Q: What does optB88-vdW on rev-vdW-DF2 geometries give for an ordered monolayer of the amine C8H19N (R-NH2 → RNH2*, R = octyl) on bare RuO2(110) (3.4 molecules per nm², 2 per cell) (remark: not checked against measurements; r2SCAN+rVV10's magnetism here may be an artefact; noisy by about 0.05 eV)?
A: The work function of the bare surface is 5.75 eV.

Q: What does HSE06 ΔSCF on r²SCAN+rVV10 geometries give for a Cl atom (bonded to Mo; accepting 2 H bonds from O; one of 5 alike) of intact adsorbed MoCl5 on amorphous SiO2 with 4.1 OH groups/nm² (coverage 0.69 per nm²) (remark: not checked against measurements; one small patch, and a learned potential made the glass; the surface is metastable, as it has a lower form)?
A: The ΔBE(Cl 2p3/2) vs. Cl bonded to H in HCl(g) is -2.45 eV.

Task: estimate the HSE06 on r²SCAN+rVV10 geometries result for an α-In2Se3-type monolayer of In2Te3 (in a form with sixfold metals and the middle anion centred (AbCaB), on the polar form's lattice) (remark: not checked against measurements).
Answer: energy relative to the polar phase 316.47 meV per 5-atom cell

Task: estimate the PBEsol result for an ordered alloy formed by replacing 1 out of every 16 Ru atoms with Ge in Ru (P63/mmc) (neutral Ru15Ge cell of symmetry P-6m2, in tension along [0001], other stresses relaxed).
Answer: true tensile stress at 1% strain 4.98 GPa, true tensile stress at 2.5% strain 11.9 GPa, true tensile stress at 5% strain 21.8 GPa, true tensile stress at 7.5% strain 29.8 GPa, true tensile stress at 10% strain 35.0 GPa and true tensile stress at 11.2% strain 35.8 GPa